Simulation summary

Q: What does r2SCAN+rVV10 give for P-62m Pd2Si(11-21) on Pnma GdScO3(110) (remark: this method failed a lab check: work of separation)?
A: The interfacial work of separation is 1.37 J/m^2.

Task: estimate the r2SCAN+rVV10 result for a film of γ-Sr₂GeSe₄(010) on t-HfO₂(100), coincidence cell 2.
Answer: interfacial work of separation 0.809 J/m^2, shortest nearest-neighbour distance across the interface 2.38 Å and dipole-induced potential shift at the interface -0.413 eV